DFT results

| Formula | Case | Method | Remark | (+1/0) charge transition level above the VBM of 4H-SiC [eV] |
|---|---|---|---|---|
| an O vacancy near the interface of SiO2 on the polar faces of 4H-SiC | 2.6 Å into the amorphous SiO2 from interface 1, the Si face, (0001), of 4H-SiC against SiO2, at a site bonded to 2 Si | HISS | one site in one model; a metastable level in HSE06; the carrier is trapped on other atoms nearby; the same calculation in HSE06 missed its lab check | 0.56 |